The point defect Ru_{Se} (site 2 of 2) in 3R-GaSe (1 in every 14 substituted) was studied in r2SCAN, where its total magnetic moment per cell equals 2 μB and its max. atomic spin moment m_s equals 1.686 μB.

Within optB88-vdW, the point defect Li_{Hf} in c-Hf3N4 (1 in every 12 substituted) (remark: doubtful) is found to have a total magnetic moment per cell of 0.240 μB and a max. atomic spin moment m_s of 0.034 μB.

Within r2SCAN, the neutral point defect V_{In} (site 2 of 2) in indium gallium aluminum nitride InGaAl2N4 (P3m1, no. 156) (48-site supercell) is found to have a total magnetic moment per cell of 3 μB and a max. atomic spin moment m_s of 0.661 μB.

The point defect Sn_{Zn} in stannite ZnCu2SiTe4 (1 in every 4 substituted) was studied in r2SCAN0 (remark: doubtful), where its total magnetic moment per cell equals 0.250 μB and its max. atomic spin moment m_s equals 0.040 μB.

Within HSE06, the neutral point defect V_{Bi} in barium copper bismuth oxide Ba2CuBiO6 (I4/mmm, no. 139) (40-site supercell) (remark: doubtful) is found to have a total magnetic moment per cell of 1 μB.

The point defect Fe_{Al} (site 1 of 2) in indium aluminum arsenide In2AlAs3 (Pm, no. 6) (1 in every 4 substituted) was studied in PBEsol+SOC (remark: doubtful: the moment doesn't fit the electron count, so bands are partly filled on this k-mesh), where its total magnetic moment per cell equals 4.136 μB, its max. atomic spin moment m_s equals 3.203 μB and its maximum absolute site-resolved orbital moment m_orb equals 0.115 μB.

Within PBEsol, the neutral point defect V_{P} (site 6 of 7) in Ga8P7As (P3m1, no. 156) (48-site supercell) (remark: doubtful) is found to have a total magnetic moment per cell of 0.247 μB and a max. atomic spin moment m_s of 0.028 μB.

Within optPBE-vdW, the point defect Bi_{Pb} in zero-dimensional perovskite PbCs4Br6 (1 in every 4 substituted) is found to have a total magnetic moment per cell of 1.003 μB and a max. atomic spin moment m_s of 0.397 μB.